Simulation summary

Sb atom dissolved interstitially in amorphous Ru80P20, initially placed in the largest voids and relaxed, averaged over sites
functional: RPBE on r2SCAN geometries
remark: the same calculation in r2SCAN missed its lab check; a learned potential made the glass; other atoms move most in some hops; single hops understate the barrier to diffusion
lowest hopping barrier (single jump): 1.38 eV

Nb atom dissolved interstitially in amorphous Cu50Ta50, initially placed in the largest voids and relaxed, averaged over sites
functional: r²SCAN
remark: this method missed its lab check; a learned potential made the glass; some hops end in hardly any well; single hops understate the barrier to diffusion
lowest hopping barrier (single jump): 1.44 eV

an extra K atom in amorphous Ru50Zr50, relaxed from the largest voids, mean over sites
functional: r²SCAN
remark: this method missed its lab check; a learned potential made the glass; single hops understate the barrier to diffusion
lowest hopping barrier (single jump): 1.11 eV

Y atom dissolved interstitially in amorphous TaC, initially placed in the largest voids and relaxed, averaged over sites
functional: PBEsol on r2SCAN geometries
remark: the same calculation in r2SCAN missed its lab check; a learned potential made the glass; the glass settled further at some sites; other atoms move most in some hops; single hops understate the barrier to diffusion
lowest hopping barrier (single jump): 2.67 eV

Na atom dissolved interstitially in amorphous Ti35Al15N50, initially placed in the largest voids and relaxed, averaged over sites
functional: PBEsol on r2SCAN geometries
remark: the same calculation in r2SCAN missed its lab check; a learned potential made the glass; the glass settled further at some sites; single hops understate the barrier to diffusion
lowest hopping barrier (single jump): 1.87 eV
solution energy at the saddle point of the lowest-barrier hop, relative to bulk Na: 2.24 eV

an extra Bi atom in amorphous Ta75Si25, relaxed from the largest voids, mean over sites
functional: PBEsol on r2SCAN geometries
remark: the same calculation in r2SCAN missed its lab check; a learned potential made the glass; some hops end in hardly any well; single hops understate the barrier to diffusion
lowest hopping barrier (single jump): 2.15 eV
solution energy at the saddle point of the lowest-barrier hop, relative to bulk Bi: 4.80 eV

an extra Nb atom in amorphous Ru80P20, relaxed from the largest voids, mean over sites
functional: RPBE on r2SCAN geometries
remark: the same calculation in r2SCAN missed its lab check; a learned potential made the glass; other atoms move most in some hops; single hops understate the barrier to diffusion
lowest hopping barrier (single jump): 1.39 eV

Ta atom dissolved interstitially in amorphous W39Si23N38, initially placed in the largest voids and relaxed, averaged over sites
functional: RPBE on r2SCAN geometries
remark: the same calculation in r2SCAN missed its lab check; a learned potential made the glass; the glass settled further at some sites; other atoms move most in some hops; single hops understate the barrier to diffusion
lowest hopping barrier (single jump): 1.67 eV
solution energy at the saddle point of the lowest-barrier hop, relative to bulk Ta: 1.34 eV

Y atom dissolved interstitially in amorphous Hf41Si11N48, initially placed in the largest voids and relaxed, averaged over sites
functional: PBEsol on r2SCAN geometries
remark: the same calculation in r2SCAN missed its lab check; a learned potential made the glass; some hops end in hardly any well; single hops understate the barrier to diffusion
lowest hopping barrier (single jump): 1.28 eV
solution energy at the saddle point of the lowest-barrier hop, relative to bulk Y: 0.69 eV

an extra In atom in amorphous Ru70Ta30, relaxed from the largest voids, mean over sites
functional: r²SCAN
remark: this method missed its lab check; a learned potential made the glass; other atoms move most in some hops; single hops understate the barrier to diffusion
lowest hopping barrier (single jump): 1.83 eV

Si atom dissolved interstitially in amorphous Ta4N5, initially placed in the largest voids and relaxed, averaged over sites
functional: RPBE on r2SCAN geometries
remark: the same calculation in r2SCAN missed its lab check; a learned potential made the glass; single hops understate the barrier to diffusion
lowest hopping barrier (single jump): 1.07 eV

Bi atom dissolved interstitially in amorphous Ir45Ta55, initially placed in the largest voids and relaxed, averaged over sites
functional: r²SCAN
remark: this method missed its lab check; a learned potential made the glass; single hops understate the barrier to diffusion
lowest hopping barrier (single jump): 1.63 eV